MACE-MPA-0 (machine-learned potential) run on trigonal Sb2ScY in P-3m1, No. 164 finished: bulk modulus = 55 GPa
GGA-PBEsol run on monoclinic CSZr4 in P2/m, No. 10 finished: bulk modulus = 123 GPa